Calculated properties

WC gives CoCu (space group #123) (remark: doubtful: it includes the strain energy of another functional's geometry) an energy of mixing from Cu and Co in the Fm-3m structure of 177.7 meV/atom.